Calculated properties

1. PtZn$_{3}$ [I4/mmm]: DFT-HSE06 elastic constant C13 95.46 GPa, elastic constant C33 211.4 GPa, elastic constant C44 79.09 GPa, Poisson's ratio (Hill average) 0.319
2. RuNiSi [P4/nmm], lattice fixed to that of PtNiSi: DFT-r2SCAN elastic constant C13 150.4 GPa, elastic constant C33 372.6 GPa, elastic constant C44 105.2 GPa, largest spin moment on one atom 1.219 μB, Poisson's ratio (Hill average) 0.319
3. ScSeF [P63mc]: DFT-r2SCAN elastic constant C13 55.53 GPa, elastic constant C33 140.9 GPa, elastic constant C44 35.86 GPa, Poisson's ratio (Hill average) 0.302, longitudinal speed of sound in a polycrystal 5.533 km/s, transverse speed of sound in a polycrystal 2.947 km/s
4. Fr$_{2}$ZrH$_{6}$ [P$\bar{3}$m1]: DFT-r2SCAN elastic constant C13 7.23 GPa, elastic constant C33 15.68 GPa, elastic constant C44 9.12 GPa, Poisson's ratio (Hill average) 0.236, longitudinal speed of sound in a polycrystal 2.241 km/s, transverse speed of sound in a polycrystal 1.318 km/s
5. ordered Mg$_{0.5}$Cd$_{0.5}$Te [P$\bar{4}$m2]: DFT-PBEsol elastic constant C13 33.61 GPa, elastic constant C33 48.24 GPa, elastic constant C44 17.79 GPa, Poisson's ratio (Hill average) 0.352, longitudinal speed of sound in a polycrystal 3.412 km/s, transverse speed of sound in a polycrystal 1.632 km/s
6. magnesium sulfide [R3m]: DFT-r2SCAN elastic constant C13 41.10 GPa, elastic constant C33 93.38 GPa, elastic constant C44 19.32 GPa, Poisson's ratio (Hill average) 0.342, longitudinal speed of sound in a polycrystal 6.530 km/s, transverse speed of sound in a polycrystal 3.197 km/s
7. TaPd$_{2}$Au [I4/mmm], lattice fixed to that of TaPd$_{2}$Cu: DFT-PBEsol elastic constant C13 282.8 GPa, elastic constant C33 464.4 GPa, elastic constant C44 166.0 GPa, Poisson's ratio (Hill average) 0.343, longitudinal speed of sound in a polycrystal 5.410 km/s, transverse speed of sound in a polycrystal 2.644 km/s
8. CaCu2Al [R-3m]: DFT-r2SCAN elastic constant C13 18.08 GPa, elastic constant C33 88.99 GPa, elastic constant C44 16.91 GPa, Poisson's ratio (Hill average) 0.265, longitudinal speed of sound in a polycrystal 5.083 km/s, transverse speed of sound in a polycrystal 2.875 km/s